Computed values

T-phase (P42/nmc) Hf0.5Zr0.5O2 (101) film with 5 layers of metal ions and vacuum on both sides, indices based on a 3.6 × 3.6 × 5.2 Å unit cell, layered Hf/Zr ordering, 2 adsorbed H2O per face, 45 Å² surface cell by r2SCAN+rVV10 (remark: this method missed its lab check; it may have no barrier to the lower form; only metastable) -> surface energy (mean of both faces, relative to the crystal and free H2O at 0 K) 0.45 J/m2, energy change from the bare film (per H2O taken up, negative if favorable) -1.489 eV
Rh [Fm-3m], (7 -1 1) facet, unreconstructed (100) vicinal by RPBE on rescaled PBEsol geometries (remark: not checked against measurements) -> surface energy 2.21 J/m2
free-standing (111) slab of nonpolar orthorhombic (Pbcn) HfO2 with 4 cation layers, indexed with a = 4.9 Å, b = 5.7 Å, c = 5.2 Å, no adsorbates by LDA on r2SCAN+rVV10 geometries (remark: not checked against measurements; it may have no barrier to the lower form; only metastable) -> surface energy (mean of both faces) 1.57 J/m2, energy relative to the bulk monoclinic (P21/c) phase 776.1 meV per cation, magnitude of the difference between its faces' vacuum levels 0.00 eV
free-standing (211) slab of antipolar orthorhombic (Pbca) ZrO2 with 5 cation layers, indexed with a = 10.1 Å, b = 5.3 Å, c = 5.1 Å, no adsorbates by r2SCAN on r2SCAN+rVV10 geometries (remark: not checked against measurements) -> surface energy (mean of both faces) 1.24 J/m2, energy relative to the bulk monoclinic (P21/c) phase 393.2 meV per cation, energy of the crystal that it was cut from relative to the bulk monoclinic (P21/c) phase 39.8 meV per cation, magnitude of the difference between its faces' vacuum levels 0.00 eV
NiAl [Pm-3m], (3 3 -1) facet, unreconstructed vicinal with (110) terraces, minimum-energy edge termination in PBEsol with chemical potentials halfway between their limits, least coordinated site 7-coordinate Al, 0.5 extra Al per repeat compared with bulk and terraces by r2SCAN+rVV10 on rescaled PBEsol geometries (remark: not checked against measurements) -> surface energy (chemical potentials midway between the pure elements' limits) 2.19 J/m2
substrate-free cubic CeO2 film (Fm-3m fluorite phase, (110) orientation, 8 cation layers), 1 O per face in a 42 Å² surface unit cell, each replaced with 2 Cl by r2SCAN+rVV10 (remark: not checked against measurements) -> surface energy (mean of both faces, relative to the crystal and free HCl and H2O at 0 K) 0.56 J/m2, energy relative to the bulk cubic (fluorite, Fm-3m) phase and free HCl and H2O at 0 K 181.4 meV per cation, energy change from the bare film (per O replaced by 2 Cl, taking up HCl and giving off H2O, negative if favorable) -2.278 eV, magnitude of the difference between its faces' vacuum levels 0.00 eV, change in ionisation energy from the bare film (from the bulk band edge, mean of both faces) 3.14 eV
2-cation-layer α-Ga2O3(11-20) slab (corundum, R-3c) in vacuum, indexed with a = 5.0 Å, b = 5.0 Å, c = 13.4 Å, no adsorbates by r2SCAN+rVV10 (remark: not checked against measurements; it may have no barrier to the lower form; only metastable) -> surface energy (mean of both faces) 1.87 J/m2, energy relative to the bulk β (C2/m) phase 1128.9 meV per cation, energy above the lowest structure found for this film 235 meV per cation, magnitude of the difference between its faces' vacuum levels 0.00 eV
freestanding rutile-type TiO2 (P42/mnm) nanosheet with (110) faces and a thickness of 4 cation layers, 2×1 supercell, 5 H2O adsorbed on each surface per 38 Å² cell by PBEsol on r2SCAN+rVV10 geometries (remark: the same calculation in r2SCAN+rVV10 missed its lab check) -> surface energy (mean of both faces, relative to the crystal and free H2O at 0 K) -1.06 J/m2, energy change from the bare film (per H2O taken up, negative if favorable) -0.757 eV
PdAl [P213], (110) surface, outer planes as cut: Al/AlPd/Pd/Pd at depths of 0.0/0.7/1.4/1.7 Å by rev-vdW-DF2 (remark: not checked against measurements) -> surface energy 1.84 J/m2
free-standing rs-ZnO(110) (bulk space group Fm-3m, thickness of 10 cation layers), bare surfaces by r2SCAN+rVV10 (remark: not checked against measurements) -> surface energy (mean of both faces) 2.02 J/m2, energy relative to the bulk wurtzite (P63mc) phase 471.3 meV per cation, energy of the crystal that it was cut from relative to the bulk wurtzite (P63mc) phase 148.0 meV per cation, magnitude of the difference between its faces' vacuum levels 0.00 eV
freestanding GaN thin film with (10-10) orientation and 6 cation layers derived from the wurtzite structure (P63mc), 2×1 supercell, 1 NH3 adsorbed on each surface per 33 Å² cell by LDA on r2SCAN+rVV10 geometries (remark: not checked against measurements) -> surface energy (mean of both faces, relative to the crystal and free NH3 at 0 K) 0.81 J/m2, energy relative to the bulk wurtzite (P63mc) phase and free NH3 at 0 K 139.0 meV per cation, energy change from the bare film (per NH3 taken up, negative if favorable) -2.283 eV
unsupported (-201) nanosheet of 10 cation layers taken from the θ polymorph of Al2O3 (C2/m), indexed with a = 11.8 Å, b = 2.9 Å, c = 5.6 Å, no adsorbates by r2SCAN on r2SCAN+rVV10 geometries (remark: not checked against measurements) -> surface energy (mean of both faces) 1.43 J/m2, energy relative to the bulk α (corundum, R-3c) phase 237.6 meV per cation, energy of the crystal that it was cut from relative to the bulk α (corundum, R-3c) phase 54.6 meV per cation, magnitude of the difference between its faces' vacuum levels 0.00 eV